First-principles data

We ran HSE06 on calcium substituting for silicon in β-Si3N4 (remark: the host's gap may be too narrow) and found that its (−1/0) acceptor level above the valence band is 1.01 eV, its (−1/0) acceptor level below the conduction band is 4.76 eV, its (−2/−1) double acceptor level above the valence band is 1.80 eV and its (−2/−1) double acceptor level below the conduction band is 3.97 eV. When interstitial silicon in Si (ground-state structure at each charge state q) is calculated with DD-r²SCAN, the (−1/0) acceptor level above the valence band is 0.99 eV, the pressure coefficient of ε(0/-1) − EV is -9 meV/GPa and the rate of change with pressure of EC − ET for the (0/-1) level is -8 meV/GPa. We ran r2SCAN on arsenic substituting for oxygen in monoclinic HfO2 [P21/c] (O sublattice position coordinated by 3 Hf atoms, mean separation 2.08 Å, total spin magnetization 0 μB (charge state +1), 1 μB (charge state 0)) (remark: it has rearranged away from the named sites; one charge is never the lowest (negative U); this method missed its lab check) and found that its (0/+1) donor level above the valence band is 2.74 eV and its (0/+1) donor level below the conduction band is 1.85 eV. When antimony substituting for cadmium in zinc-blende CdS [F-43m] is calculated with HSE06 (remark: a charge may not be stable), the (+2/+3) triple donor level above the valence band is 0.36 eV, the (+2/+3) triple donor level below the conduction band is 1.74 eV, the (+1/+2) double donor level above the valence band is 0.50 eV and the (+1/+2) double donor level below the conduction band is 1.61 eV.